Ca3MgC6 in Pm; MACE-MPA-0 (machine-learned potential) (remark: doubtful: it relaxed to a cell whose proportions differ from the given one's by over 8%); heat of formation: -0.08 eV atom⁻¹
cubic Ti₆RhPd in Pm3̄, No. 200; DFT-PBEsol; heat of formation: -0.40 eV atom⁻¹
orthorhombic ordered PbSe₀.₅S₁.₅ in Pmc2₁, No. 26; DFT-HSE06; heat of formation: -0.31 eV atom⁻¹
orthorhombic ordered Ga₀.₇₅Al₀.₂₅P₀.₂₅As₀.₇₅ in Pmm2, No. 25; DFT-r2SCAN; heat of formation: -0.52 eV atom⁻¹